Relaxed structures from a DFT study of the aqueous cleavage of the Si-N bond of Si(NH2)2(OH)-N(SiH3)2 (a cluster model of silicon nitride) by H3PO4 with H3O⁺; 3 further explicit waters, its parts already together

They can include metastable forms and fragments. Learned potentials proposed many of the starting structures.

The reactants' complex (23 H, 3 N, 9 O, 1 P and 3 Si atoms, charge +1, singlet), relaxed in B3LYP-D4 in a continuum of water:
39
pbc="F F F"
N 1.178 -0.511 -0.657
Si 1.261 0.491 0.825
N -0.357 1.296 0.749
O 1.344 -0.416 2.132
N 2.537 1.588 0.816
Si 2.737 2.858 -0.392
Si 3.777 1.488 2.076
O -2.284 -0.465 0.18
P -2.071 -1.972 0.171
O -2.394 -2.585 1.604
O -3.214 -2.679 -0.664
O -0.692 -2.387 -0.28
O 0.24 0.801 -2.9
O -0.271 -2.196 3.215
O -2.417 0.662 -2.272
O -3.465 -1.73 -3.102
H 0.449 -1.295 -0.539
H 0.884 0.012 -1.533
H -1.149 0.583 0.578
H -0.447 1.99 -0.007
H 0.7 -1.094 2.49
H 1.508 2.857 -1.217
H 2.899 4.165 0.284
H 3.921 2.589 -1.239
H 4.39 0.142 2.103
H 4.794 2.498 1.7
H 3.212 1.816 3.403
H -2.41 0.326 -1.337
H -1.646 -2.459 2.248
H -0.509 -1.901 4.111
H 2.076 -0.966 -0.868
H 0.373 0.274 -3.702
H -0.737 0.787 -2.739
H 0.207 -3.033 3.342
H -3.331 -2.333 -1.607
H -2.954 1.469 -2.266
H -3.167 -0.8 -2.95
H -0.579 1.793 1.623
H -4.391 -1.663 -3.381

The products' complex (23 H, 3 N, 9 O, 1 P and 3 Si atoms, charge +1, singlet), relaxed in B3LYP-D4 in a continuum of water:
39
pbc="F F F"
N -2.068 -1.563 0.033
Si -0.176 -1.406 0.453
N 1.68 -1.194 0.873
O -0.539 -2.07 1.933
N -0.297 0.387 -3.204
Si 1.336 0.921 -3.046
Si -0.958 -0.884 -4.163
O -0.27 0.259 0.364
P -1.131 1.549 0.129
O -0.092 2.678 -0.157
O -2.103 1.436 -0.982
O -1.827 1.842 1.507
O 0.271 -2.298 -0.857
O -1.08 0.289 3.472
O 1.639 0.701 3.105
O 1.958 2.761 1.367
H -2.331 -1.095 -0.842
H -2.363 -2.542 -0.053
H 1.813 -0.588 1.704
H 2.178 -0.743 0.098
H -1.595 0.323 4.294
H 1.963 0.532 -1.754
H 2.121 0.305 -4.144
H 1.429 2.4 -3.143
H 0.076 -1.331 -5.126
H -1.376 -2.06 -3.345
H -2.165 -0.43 -4.902
H 0.186 -2.371 2.502
H 2.759 2.565 0.855
H 2.165 -2.08 1.051
H -0.395 -2.629 -1.477
H -1.549 1.273 2.295
H 0.734 2.714 0.459
H -2.662 -1.156 0.764
H -1.123 -0.637 3.154
H 2.174 0.694 3.912
H -0.968 0.814 -2.551
H 1.88 2.023 2.026
H 0.703 0.611 3.397

An intermediate (23 H, 3 N, 9 O, 1 P and 3 Si atoms, charge +1, singlet), relaxed in B3LYP-D4 in a continuum of water:
39
pbc="F F F"
N -0.586 -1.417 0.84
Si -0.309 0.508 0.727
N 0.113 2.414 0.482
O -1.051 0.589 -0.739
N -1.166 0.819 2.208
Si -0.274 0.876 3.708
Si -2.89 1.071 2.134
O 1.323 0.21 0.934
P 2.799 0.242 0.4
O 3.763 0.733 1.402
O 2.807 1.168 -0.872
O 3.12 -1.226 -0.042
O -2.045 -1.529 -1.987
O 0.306 -1.683 -3.42
O 0.923 0.886 -2.694
O 1.25 -2.65 -1.092
H -0.273 -1.779 1.746
H -1.568 -1.693 0.744
H 0.646 2.803 1.267
H 0.665 2.602 -0.362
H -1.477 -0.216 -1.153
H 0.358 -0.437 3.995
H 0.805 1.893 3.633
H -1.207 1.225 4.801
H -3.529 -0.023 1.36
H -3.434 1.093 3.51
H -3.218 2.353 1.456
H 0.112 0.957 -2.141
H 0.963 -2.393 -2.007
H -0.737 2.979 0.399
H -1.312 -1.667 -2.632
H -2.822 -1.307 -2.522
H 2.385 -1.772 -0.492
H -0.051 -1.938 0.123
H 0.518 -1.998 -4.311
H 0.899 1.64 -3.306
H 2.136 1.007 -1.608
H 1.454 -3.597 -1.121
H 0.602 -0.743 -3.369

An intermediate (23 H, 3 N, 9 O, 1 P and 3 Si atoms, charge +1, singlet), relaxed in B3LYP-D4 in a continuum of water:
39
pbc="F F F"
N -1.16 0.334 1.866
Si -0.77 -0.522 0.365
N -2.566 -1.403 0.544
O -1.374 0.035 -1.086
N 0.101 -2.026 0.413
Si -0.395 -3.503 -0.364
Si 1.683 -2.039 1.157
O 2.106 1.788 -1.371
P 1.404 1.808 0.044
O 0.763 0.42 0.238
O 0.464 2.96 0.209
O 2.592 1.96 1.052
O 4.713 0.48 0.775
O -1.898 2.712 1.152
O 0.351 0.862 -3.114
O -3.319 1.99 -0.906
H -0.34 0.586 2.421
H -1.837 -0.098 2.496
H -2.835 -1.946 -0.282
H -2.651 -2.023 1.356
H -2.515 2.569 0.357
H -1.091 -4.428 0.568
H -1.322 -3.193 -1.479
H 0.8 -4.196 -0.902
H 1.724 -1.177 2.359
H 1.94 -3.442 1.581
H 2.777 -1.657 0.23
H -0.737 0.375 -1.753
H -2.688 1.262 -1.125
H -3.3 -0.693 0.646
H 4.495 -0.375 0.367
H 5.349 0.89 0.167
H 3.397 1.358 0.92
H 0.63 0.109 -3.661
H -1.689 1.718 1.515
H 1.507 1.459 -2.105
H -0.017 1.511 -3.735
H -0.985 2.952 0.759
H -3.309 2.584 -1.673

An intermediate (23 H, 3 N, 9 O, 1 P and 3 Si atoms, charge +1, singlet), relaxed in B3LYP-D4 in a continuum of water:
39
pbc="F F F"
N -1.783 0.544 1.987
Si -1.266 -0.354 0.596
N -2.942 -1.415 0.748
O -1.747 -0.043 -0.956
N -0.244 -1.764 0.761
Si -0.162 -2.942 -0.513
Si 0.97 -1.821 2.007
O 0.472 2.75 -1.087
P 0.775 2.175 0.331
O 0.217 0.773 0.465
O 0.21 3.201 1.348
O 2.294 2.177 0.616
O 3.669 0.339 -0.421
O -2.341 3.227 1.376
O 0.111 0.911 -2.817
O 2.421 -0.509 -2.722
H -1.056 0.969 2.559
H -2.492 0.145 2.6
H -3.044 -2.091 -0.014
H -2.991 -1.95 1.621
H -2.739 3.376 0.503
H -1.515 -3.434 -0.878
H 0.467 -2.407 -1.749
H 0.662 -4.078 -0.033
H 0.676 -0.804 3.041
H 0.981 -3.165 2.64
H 2.338 -1.578 1.476
H -1.094 0.333 -1.583
H 2.2 -1.454 -2.664
H -3.778 -0.823 0.713
H 3.679 -0.42 0.185
H 3.232 0.008 -1.245
H 2.856 1.409 0.181
H 0.944 0.376 -2.88
H -2.377 2.243 1.525
H 0.351 2.063 -1.837
H -0.145 1.15 -3.721
H -0.816 3.318 1.331
H 3.006 -0.434 -3.493

An intermediate (23 H, 3 N, 9 O, 1 P and 3 Si atoms, charge +1, singlet), relaxed in B3LYP-D4 in a continuum of water:
39
pbc="F F F"
N -0.763 -1.302 -1.233
Si 0.176 -0.669 0.37
N 0.946 0.163 1.954
O -0.598 -1.846 1.347
N 1.603 -1.739 0.08
Si 1.522 -3.412 0.514
Si 3.033 -1.055 -0.609
O -1.406 0.405 0.67
P -1.78 1.868 0.527
O -2.914 2.109 -0.499
O -2.37 2.454 1.84
O -0.499 2.667 0.129
O 0.846 0.682 -0.542
O -2.443 1.252 -2.837
O 0.266 1.023 -3.219
O -0.975 1.649 3.856
H -1.146 -2.236 -1.065
H -1.549 -0.708 -1.511
H 1.43 -0.554 2.5
H 0.258 0.595 2.586
H -1.472 1.211 -3.029
H 2.734 -4.096 -0.014
H 1.506 -3.669 1.979
H 0.356 -4.112 -0.087
H 4.106 -2.086 -0.605
H 2.877 -0.619 -2.023
H 3.561 0.1 0.165
H -1.498 -1.623 1.616
H -0.553 2.342 4.389
H 1.64 0.882 1.735
H 0.711 0.693 -1.516
H 0.214 1.967 -0.186
H -2.722 1.785 -1.468
H -0.146 -1.383 -2.046
H -2.83 1.8 -3.537
H 0.7 1.828 -3.543
H -1.852 2.191 2.678
H -1.478 1.109 4.488
H 0.509 0.332 -3.856

An intermediate (23 H, 3 N, 9 O, 1 P and 3 Si atoms, charge +1, singlet), relaxed in B3LYP-D4 in a continuum of water:
39
pbc="F F F"
N 0.226 -2.591 1.1
Si 0.501 -0.664 1.166
N 2.401 -0.985 0.883
O 0.734 1.048 1.19
N -1.478 -0.4 1.284
Si -2.137 -0.691 2.953
Si -1.99 1.224 0.634
O 0.339 -0.569 -0.582
P 0.064 -1.347 -1.891
O 0.079 -2.825 -1.731
O -1.338 -0.872 -2.426
O 1.16 -0.882 -2.92
O 0.615 -0.9 2.865
O -1.383 1.508 -3.461
O 1.817 2.638 -0.687
O 1.324 1.71 -3.125
H 0.979 -3.082 1.592
H -0.634 -2.903 1.56
H 2.904 -1.147 1.761
H 2.826 -0.161 0.445
H -1.389 0.075 -2.8
H -1.878 -2.091 3.335
H -3.602 -0.489 2.824
H -1.6 0.314 3.883
H -1.842 2.196 1.734
H -3.431 1.059 0.328
H -1.277 1.607 -0.588
H 0.896 1.459 2.049
H -1.837 2.146 -2.889
H 2.62 -1.776 0.267
H 0.919 -0.16 3.406
H 1.275 0.12 -3.022
H 0.194 -2.958 0.131
H -1.93 -1.092 0.667
H -0.424 1.737 -3.396
H 1.409 3.506 -0.547
H 1.953 2.095 -3.753
H 1.537 2.096 -2.225
H 1.397 2.042 -0.011
